Within r2SCAN, Li6Gd(BO3)3 in P21/c is found to have a largest sphere-integrated spin magnetic moment of 6.87 Bohr magnetons and an energy change from the most favourable altermagnetic order to the most favourable competing order of 0.0 meV per magnetic atom.